Simulation summary

kotulskite (palladium monotelluride), point defect Na_{Pd}, 1 in 16 by DFT-HSE06 (remark: doubtful: it includes the strain energy of another functional's geometry) -> energy of substitution 0.03 eV
C15 TaCr₂, point defect Au_{Ta}, 1 in 8 by DFT-PBEsol -> energy of substitution 1.08 eV
2H-tungsten(IV) sulfide in No. 194, point defect Lu_{W}, 1 in 8 by optB88-vdW -> energy of substitution 0.62 eV
AuTeH in No. 2, point defect Bi_{Te}, 1 in 12 by HSE06+D3(BJ) (remark: doubtful: it includes the strain energy of another functional's geometry) -> energy of substitution 0.69 eV
MgAu₇Al₂ in No. 69, point defect Ag_{Au} (11-fold site), 1 in 21 by DFT-r2SCAN -> energy of substitution 0.38 eV
Ba₆Ni₅O₁₅ in No. 155, point defect As_{Ni} (site 2 of 3), 1 in 5 by SCAN+rVV10 (remark: doubtful: it includes the strain energy of another functional's geometry) -> energy of substitution -1.74 eV
TlBC4N4 in C2/c, P substituting for C, 1 in 16 by DFT-r2SCAN -> energy of substitution 1.82 eV
Nb₂AsP in No. 7, point defect Ta_{Nb} (next to 1 As and 5 P), 1 in 16 by PET-OMat-S (machine-learned potential) -> energy of substitution 0.18 eV
AgCu₆ in No. 139, point defect Li_{Ag}, 1 in 5 by r2SCAN+SOC (remark: doubtful: it includes the strain energy of another functional's geometry) -> energy of substitution -0.82 eV
Ba₃CaRu₂O₉ in No. 194, point defect F_{O} (next to 1 Ru), 1 in 18 by WC (remark: not the ground state; doubtful: it includes the strain energy of another functional's geometry) -> energy of substitution -1.43 eV
Ga₃Al₄N₇ in No. 12, point defect Pb_{Al} (site 2 of 2), 1 in 16 by r2SCAN+rVV10 -> energy of substitution 8.55 eV
Ba₂SrAu in No. 123, point defect La_{Ba}, 1 in 16 by MACE-MPA-0 (machine-learned potential) -> energy of substitution 0.23 eV